According to r2SCAN meta-GGA, Hf8C2O [C2/m, no. 12] has a product of λ and the phonons' mean square energy in r2SCAN of 224 meV² and a logarithmic mean energy of the phonons that couple in r2SCAN of 14.1 meV.
According to r2SCAN meta-GGA, Sc5TiN6 [C2/m, no. 12] has a product of λ and the phonons' mean square energy in r2SCAN of 667 meV² and a logarithmic mean energy of the phonons that couple in r2SCAN of 45.4 meV.
According to r2SCAN meta-GGA, Sc2Pt3Si2 [Pbam, no. 55] has a product of λ and the phonons' mean square energy in r2SCAN of 104 meV² and a logarithmic mean energy of the phonons that couple in r2SCAN of 20.0 meV.
At the r2SCAN meta-GGA level, Ho4SnTe3 [I4/mmm, no. 139] shows a product of λ and the phonons' mean square energy in r2SCAN of 46 meV², a logarithmic mean energy of the phonons that couple in r2SCAN of 10.0 meV and a thermodynamic critical field at 0 K of 0 mT.
According to r2SCAN meta-GGA, TmMgGa [P-62m] has a product of λ and the phonons' mean square energy in r2SCAN of 25 meV² and a logarithmic mean energy of the phonons that couple in r2SCAN of 13.2 meV.